Computed values

According to scalar-relativistic Hartree-Fock, an isolated pair of neutral F and Mn atoms (lowest electronic state found, relative to the separate atoms) (remark: not checked against measurements) has a pair potential V(r) at r = 0.4 Å of 936.6 eV, a pair potential V(r) at r = 0.45 Å of 657.9 eV, a pair potential V(r) at r = 0.5 Å of 464.7 eV, a pair potential V(r) at r = 0.6 Å of 243.9 eV, a pair potential V(r) at r = 0.7 Å of 138.3 eV and a pair potential V(r) at r = 0.8 Å of 84.62 eV.